Calculated properties

DFT (PBE) run on theta-Al2O3, (1 0 0) facet, 17.4 Å slab finished: mean distance to the nearest neighbour = 1.808 Å, distance between the film's outermost nuclei = 15.57 Å, shortest distance between two atoms = 1.768 Å
DFT-LDA run on AlGaP2 in Pmmn, No. 59, (0 0 1) facet, 14.4 Å slab finished: surface energy = 0.77 J/m²
DFT (PBEsol) run on Na2MnCl4 in Pbam, (010) surface, 11.8 Å film finished: magnetic moment = 0.71 μB per atom
DFT (PBE) run on TiTa3C4 in Pmmm, No. 47, Sc at the Ta position (site 2 of 2), substitution level 1/12 finished: density of states within about 0.4 eV of the Fermi level = 0.296 states/eV per atom
PET-OMat-S+D3(BJ) (machine-learned potential) run on Bi2SbAsS4I4 in Pm, No. 6 finished: highest zone-centre vibration of the computed cell = 351.9 cm⁻¹
r2SCAN meta-GGA run on orthorhombic perovskite ScAlO3 finished: calculated smallest direct gap = 5.275 eV
DFT (PBEsol) run on L12 YPt3 in Pm-3m, No. 221 (remark: doubtful) finished: density of states within about 0.4 eV of the Fermi level = 0.609 states/eV per atom
DFT (PBEsol) run on Pb3S2Se in P-3m1, No. 164, neutral Se monovacancy, relative to the pure elements, supercell of 36 atoms (remark: doubtful) finished: formation energy = 2.04 eV